DFT results

B3LYP-D4/C-PCM with no outer waters gives [Hg(C₂HO₄)(H₂O)₅]⁺(aq) (octahedral, singlet, ligand bound by 1 carboxyl O, protonated at carboxyl O; ligand, in any protonation state: oxalate) a mercury–carboxyl oxygen bond length of 2.321 Å, a shortest Hg–O(water) distance of 2.403 Å and a longest Hg–OH2 bond length of 2.460 Å.